DFT results

* amorphous phase of In-Ga-Zn-O with 3:1:1 cation stoichiometry, interstitial H (charge +1): r²SCAN (remark: not checked against measurements; a learned potential made the glass; with the core hole its sign may differ; some sites aren't minima in HSE06; some sites include a lasting rearrangement of the glass) 1σ dispersion of the initial-state O 1s binding energy shift among 32 sites, averaged per site over O within 4 Å of the defect excluding hydroxyls, relative to the same atoms without the defect 0.07 eV